DFT results

r2SCAN meta-GGA predicts that the (0001) surface of Na2BaMg(PO4)2 (P-3) (ending in half a plane of Ba over O) has an E − E_VBM of occupied surface states of 0.16 eV and a scalar surface stress ½ Tr f (positive if tensile) of 1.0 N/m.
r2SCAN with HSE06 band edges predicts that a Sr dopant on an Ag site in CaAgScS3 (P21/m) has a (+/0) charge transition level above the VBM of 1.54 eV and a (+/0) charge transition level below the CBM of 0.02 eV.
HSE06 hybrid DFT gives the (011) surface of Y6IrI10 (P-1) (ending in I over I (out of YI), I, Y (out of YI), Y and Y, from the bulk band edges) an electron affinity of 3.72 eV.
r2SCAN meta-GGA predicts that a neutral Ge-site vacancy in ordered MgGe0.5Si0.5N2 (Pmn21) (Ge-rich regime) (remark: ends as N on Ge's site beside a vacancy of N) has an E_f of 8.28 eV.
PBE0 predicts that Na on Zn's site next to Na on Zn's site in wurtzite ZnO (P63mc) (remark: a level of Na_Zn may be missing) has a binding energy (Na_Zn′ + Na_Zn′ -> (Na_Zn-Na_Zn)′′, energy released on pairing) of -0.57 eV.
r2SCAN+rVV10 predicts that the (10-11) surface plane of dibarium nitride (R-3m) (Ba termination above N) has a surface energy of 0.37 J/m2.
r2SCAN with HSE06 band edges gives Sn vacancy in Cu2HgSnSe3S (Cm) (remark: further charges may be stable) an unpaired-spin count for q = +2 of 0.00 and an unpaired-spin count for q = +1 of 1.
r2SCAN+rVV10 predicts that the (10-12) surface plane of α-mercury sulfide (S termination above Hg, from the bulk band edges) has an ionization potential (IP) of 6.11 eV. In experiments on HgS (phase not stated), the ionisation energy is 5.9 eV (photoelectric threshold).
r2SCAN+rVV10 with HSE06 band edges gives a F dopant on a Se site in Ag2SnSeS2 (Cmc21) a zero-phonon line energy E_ZPL for capture of a hole by the defect with charge 0 of 0.57 eV, a lattice reorganization energy λ (h⁺ capture, initial q = 0) of 0.19 eV, an average vibrational quantum for hole capture by a center of charge 0 of 13 meV, a Huang–Rhys factor (lower bound) for hole capture in the 0 charge state of 14.4, a classical energy barrier for hole capture by multiphonon emission at charge 0 of 0.18 eV and an emission peak energy for radiative hole capture in charge state 0 of 0.37 eV.
HSE06 hybrid DFT predicts that a Si dopant on a Sb site in LaPdSbO6 (P312) has a (0/-) charge transition level above the VBM of 1.05 eV and a (0/-) charge transition level below the CBM of 2.50 eV.
HSE06 hybrid DFT gives an Al-on-As antisite defect in aluminum arsenide a zero-phonon line energy E_ZPL for capture of a hole by the defect with charge -1 of 1.13 eV, a lattice reorganization energy λ (h⁺ capture, initial q = -1) of 0.32 eV, an average vibrational quantum for hole capture by a center of charge -1 of 37 meV, a Huang–Rhys factor (lower bound) for hole capture in the -1 charge state of 8.6, a classical energy barrier for hole capture by multiphonon emission at charge -1 of 0.50 eV and an emission peak energy for radiative hole capture in charge state -1 of 0.80 eV.
r2SCAN with HSE06 band edges predicts that a Mg dopant on an Y site in yttrium oxyfluoride (Pnma) (remark: further charges may be stable) has a (0/-) charge transition level above the VBM of 1.43 eV and a (0/-) charge transition level below the CBM of 5.23 eV.
DD-RSH-CAM gives a Se dopant on a P site in Mg3Si6P8 (P4332) (crystallographic site 24e, x/a = 0.11, y/b = 0.14, z/c = 0.38) a (+/-) charge transition level above the VBM of 2.17 eV and a (+/-) charge transition level below the CBM of 0.66 eV.
r2SCAN+rVV10 predicts that the (001) surface plane of C10H4O4Pb (P-1) (Pb (out of PbO) termination above O (out of HO), H (out of HO), O (out of PbO) and C, from the bulk band edges) has an electron affinity of 2.56 eV.
r2SCAN+rVV10 with HSE06 band edges predicts that F on Te's site in Cu2CdGeTe3S (Cm) (site 2a at 0.63 0 0.19, in the growth that favours it most) has a defect formation energy at mid-gap of 1.51 eV.
r2SCAN meta-GGA predicts that a statistically disordered mixed crystal of Al0.938Mo0.062P (F-43m) has an average volume per atom of 20.6 Å³/atom.
r2SCAN meta-GGA predicts that a neutral Sc-site vacancy in Sc6CN2 (C2/m) (Sc-rich chemical potentials, position 4i, (x, y, z) = (0.17, 0, 0.57)) has a formation energy before relaxation of 3.69 eV and a change in total magnetic moment of 0.0 μ_B.
r2SCAN+U gives the (01-12) surface plane of BaCo2(PO4)2 (R-3) (O termination above Co) a scalar surface stress ½ Tr f (positive if tensile) of 0.9 N/m.
r2SCAN+rVV10 gives Cd3ZnTe4 (P-43m) an average volume per atom of 32.9 Å³/atom.
r2SCAN meta-GGA gives Cl in an interstitial position next to a Se substitutional in silicon a (+/0) charge transition level above the VBM of 0.73 eV.
r2SCAN meta-GGA gives the (101) surface plane of tetragonal tungsten bronze Ba3Nb5O15 (O (out of NbO2) termination above Nb (out of NbO2), 2 O (out of NbO2), BaO2, NbO (out of NbO2), BaNbO3 and NbO2) a work function of 2.89 eV.
r2SCAN on a learned potential's paths gives Ca vacancy (V_Ca) diffusion in CaAl2O(BO3)2 (R-3c) (ion charge: 2, path: the easiest) a migration energy of 3.35 eV.
r2SCAN meta-GGA gives the (11-20) surface plane of La3NiAlS7 (P63) (La termination above La) a site-projected magnetic moment of the outermost Ni atoms of 1.40 μ_B.
r2SCAN meta-GGA gives the (112) surface of AgAlGeO4 (I-4) (ending in half a plane of O over 2 O and AgAlGe, from the bulk band edges) an ionization potential (IP) of 7.28 eV.